DFT results

the gas-phase dissociative ionization e⁻ + MoCl2(NCMe) → MoCl(NCMe)⁺ + Cl + 2 e⁻, NCMe: acetonitrile
functional: r2SCAN-D4//ωB97X-D3(BJ)
remark: not checked against measurements
thermochemical threshold energy at 0 K: 11.23 eV

InGaZnO$_4$ in a low-density amorphous state at 5.24 g/cm³, Zn atom (bonded to 3 O; to 4 O without the defect; 1.71 Å from the defect) at an O vacancy (charge 0; the missing O was bonded to 1 In and 2 Zn; nearest metals In at 1.7 Å, Zn at 1.7 Å, Zn at 2.9 Å, Ga at 3.1 Å and Ga at 3.3 Å)
functional: HSE06 on r2SCAN geometries
remark: such values missed their lab check; a learned potential made the glass
quadrupole coupling C_Q of ⁶⁷Zn: 19.8 MHz

gaseous Si(nBu)F2, name: butyldifluorosilicon
functional: ωB97M-V//ωB97X-D3(BJ)
Si 3p share of the extra electron's orbital in the relaxed anion: 42 %
Si 3s share of the extra electron's orbital in the relaxed anion: 25 %
C 2p share of the extra electron's orbital in the relaxed anion: 12 %
F 2p share of the extra electron's orbital in the relaxed anion: 10 %
share of the extra electron's orbital in the relaxed anion that lies outside the free atoms' occupied shells: 5 %
root-mean-square radius of the extra electron's orbital in the relaxed anion: 1.8 Å

gas-phase dissociation Rh(MeCp)(C4H6) → Rh(MeCp) + 1,3-C4H6, ligand: butadiene
functional: PBE0-D3(BJ)//ωB97X-D3(BJ)
remark: not checked against measurements
bond dissociation energy at 0 K: 3.35 eV

SiOₓ glass (x = 1.5, simulated as Si$_{44}$O$_{66}$), reaction Si-Si + HF → Si-F + H-Si of one molecule with one Si-Si bond, lowest found in a search over such bonds
functional: r2SCAN+rVV10
remark: barely checked against measurements; the glass is a bond-switching model; probably about 0.2 eV too low, to judge by coupled cluster on molecules
transition-state energy (relative to the free gas and the empty glass): 0.54 eV

aqueous reaction in which the HO$_2$⁻ anion oxidizes the silicon–germanium bond of the SiGe model cluster Si(OH)$_3$-GeH$_3$, 3 further explicit waters, etchant at 1 mol/L, multistep oxidation
functional: PBE0-D3(BJ)/SMD//B3LYP-D4
remark: this method missed its lab check; the change with temperature is unreliable; ωB97M-V's barriers for Ge and SiGe are far above those from measured etch rates
log10 of the Eyring rate per bond in s⁻¹ (80 °C, 1 mol/L of etchant): 5.9

initially pristine α-Al$_2$O$_3$(0001) with HF adsorbed at 10.2 nm⁻², 1.37 nm² cell
functional: r2SCAN+rVV10
remark: a rebuilt layer, which a real surface needn't reach
shift of the vacuum level from the unmodified surface (against the potential deep in the slab): 1.34 eV

complex formation step NH$_3$ + [Ru(NH$_3$)$_4$(H$_2$O)$_2$]³⁺ ⇌ [Ru(NH$_3$)$_5$(H$_2$O)]³⁺ + H$_2$O in aqueous medium
functional: PBE0-D3(BJ)/SMD//B3LYP-D4 with no outer waters
remark: the same calculation in ωB97M-V/SMD missed its lab check; the method's mean absolute error on like measurements is 8.8 log units
log10 of the binding constant at 25 °C: 9.3